Calculated properties

rev-vdW-DF2 gives N(ads) on the Ir (111) facet (N coverage 10.3 atoms/nm² (6 per cell), most weakly bound adatom at its most stable site, the rest staying adsorbed) (remark: metastable, as a structure with two adatoms bonded lies lower) a vertical position of N above the clean surface's outermost atoms of 1.39 Å, a shortest d(N–Ir) of 1.97 Å, a r(N···N) to the closest other N in the layer of 2.73 Å and a Bader charge on N of -0.57 e. B2GP-PLYP-D3(BJ)//ωB97X-D3(BJ) predicts that dissociative electron attachment to gas-phase SiFCl2Br yielding SiCl2Br⁻ + F (remark: not checked against measurements) has a thermochemical onset at 0 K of 3.54 eV. RPBE//rev-vdW-DF2 gives the reaction MoO2(acac)* → MoO(acac)* + O* on Mo(110) (acac: acetylacetonate) (remark: this method puts whole depositions too far uphill) an energy change of the surface reaction, each species adsorbed on its own of -1.32 eV. rev-vdW-DF2 gives MoO(OH)Br2 on Si-terminated hexagonal MoSi2(10-11) a longest intra-adsorbate Mo-O bond length of 2.21 Å and an intra-adsorbate O–H bond length of 0.98 Å. ωB97M-V//ωB97X-D3(BJ) predicts that the gas-phase electron-impact dissociative ionization In(NH3) + e⁻ → In⁺ + NH3 + 2e⁻ (remark: not checked against measurements) has a thermochemical onset at 0 K of 6.00 eV. ωB97X-D3(BJ) gives gaseous Ru(allyl)I(CO)2 (name: (allyl)dicarbonyliodoruthenium) a shortest Ru–C bond length (central atom to ligand) of 1.804 Å, a longest Ru(center)–C(ligand) distance of 2.197 Å, a Ru–I separation of 2.616 Å, a bond angle ∠(C–Ru–C) of 89 degrees, a smallest C–Ru–I valence angle of 94 degrees and a largest carbon–ruthenium–iodine bond angle of 98 degrees. r2SCAN predicts that wurtzite GaN alloyed with Zn and Si at 8.33% and 8.33% of the cation sites, respectively (zero pressure, single Ga40Zn4Si4N48 SQS realization, lowest switching path found with all atoms free to move independently, 48 f.u.) (remark: not checked against measurements) has a polarization reversal barrier of 102.2 meV per formula unit. rev-vdW-DF2 predicts that CH3CCH3 adsorbate on NiSi2(111), Si-terminated has a nearest surface Si distance from adsorbate C of 1.83 Å, a nearest surface Ni distance from adsorbate C of 2.32 Å, a longest intra-adsorbate C-H bond length of 1.11 Å and a C–C bond length in the adsorbate of 1.51 Å.